{"compound": "In₂Nb", "space_group": "P4/mmm, No. 123", "method": "r²SCAN", "shear modulus [GPa]": 37.8, "Young's modulus [GPa]": 101, "Poisson ratio": 0.33, "density [g/cm³]": 8.26, "hydrostatic bulk modulus [GPa]": 99.8, "universal anisotropy index": 5.8}
{"compound": "Ac₂H₄S₂Sr", "space_group": "I4/mmm, No. 139", "method": "r²SCAN", "hole mass (in the ab plane) [m_e]": 1.4, "hole mass (along c) [m_e]": 0.24}